Simulation summary

When Cu2Se3Ti (Pmmn) (temperature: 600, bands: hse06, carriers: holes, doping: 19) is calculated with AMSET without the carriers' screening of phonons (r2SCAN's bands fitted to HSE06's, with spin-orbit coupling), the AMSET hole drift mobility at T = 600 K is 29 cm2/V·s, the AMSET hole mobility along the second-best axis at 600 K is 5 cm2/V·s, the relative contribution of polar optical phonons to hole scattering in the pure crystal at 600 K is 82 %, the Fröhlich scattering rate for holes in the pristine material at 600 K is 56.2 per ps, the AMSET carrier mobility at a p-type doping level of 10¹⁹ cm⁻³ and T = 600 K is 17 cm2/V·s and the hole conductivity σ_p from AMSET (10¹⁹ holes/cm³, 600 K) is 28 S/cm.